With r2SCAN+SOC, we obtain for substitutional Si on the Bi site (next to 8 Bi and 4 Ca) in Bi6LaCa (P4/mmm) (1 out of 24) (remark: doubtful) a substitution energy of 1.21 eV.

With PBEsol+SOC, we obtain for a neutral H interstitial in CaPdSeO6 (P312) (27-atom cell) a net spin moment of the cell of 0.995 μB, a largest spin moment on one atom of 0.547 μB and a largest orbital moment on one atom, in size of 0.071 μB.